r²SCAN run on F at the Σ13 (510)[001] symmetric tilt grain boundary in bcc Mo, interstitial, 3.95 solute atoms per nm² finished: nearest-neighbor F-Mo distance (shortest) = 2.16 Å, q_Bader(F solute) = -0.81 e, normal expansion relative to the clean grain boundary = 0.45 Å